First-principles data

Q: What does PBEsol give for a sheet of ZrTiS2Se2 (+0.5% uniaxial strain along a shortest lattice vector) (remark: doubtful)?
A: The DOS within ~0.2 eV of E_F is 0.124 states/eV per atom.

Q: What does PBEsol give for NiCu (P-6m2) (under biaxial strain of -3% in the (0001) plane, other dimensions fixed) (remark: doubtful)?
A: The DOS within ~0.2 eV of E_F is 1.155 states/eV per atom, the strain energy per atom is 33.78 meV per atom and the mean biaxial stress (tension positive) is -17.59 GPa.

Task: estimate the PBEsol result for Si2GeC (Cm) (pressurized to 4 GPa).
Answer: DOS within ~0.2 eV of E_F 0.150 states/eV per atom

Q: What does PBE give for Ni3Au3Sn2 (P-6m2)?
A: The DOS within ~0.2 eV of E_F is 0.581 states/eV per atom.

Task: estimate the PBEsol result for Ga2Al2N3P (P3m1).
Answer: DOS within ~0.2 eV of E_F 0.058 states/eV per atom

Task: estimate the LDA result for NbSn2S6 (P-3m1).
Answer: DOS within ~0.2 eV of E_F 0.294 states/eV per atom

Task: estimate the rev-vdW-DF2 result for hcp Pt.
Answer: DOS within ~0.2 eV of E_F 1.914 states/eV per atom and Fermi velocity averaged over the Fermi surface 3.704 10⁵ m/s

Task: estimate the vdW-DF-cx result for AgInTe2 (R3m) (biaxially strained by +1.6% in the (11-20) plane).
Answer: DOS within ~0.2 eV of E_F 0.196 states/eV per atom, Fermi velocity averaged over the Fermi surface 3.460 10⁵ m/s, strain energy per atom 2.479 meV per atom and mean biaxial stress (tension positive) 0.715 GPa